| compound | space group | case | theory | theoretical band gap [eV] |
|---|---|---|---|---|
| Sc2Cu3Ga | R-3m | - | r2SCAN+D3(BJ)-ATM | 0.00 |
| Pt5SnSb | P4/mmm | - | HSE06 hybrid DFT | 0.00 |
| TlCdAsCl6 | P312 | at the lattice parameters of TlCdSbCl6 | DFT-LDA | 2.82 |
| Ru3RhAu4 | C222 | - | GGA-PBEsol | 0.00 |
| PdTeSe | P21/c | +0.8% [010] uniaxial strain | r2SCAN+rVV10 | 0.00 |
| ordered Si0.25Ge0.75O2 | P1 | - | GGA-PBEsol | 3.89 |
| NbRh2 | Fd-3m | - | HSE06 hybrid DFT | 0.00 |
| W3TiC2Si2 | P3m1 | - | HSE12s+SOC | 0.00 |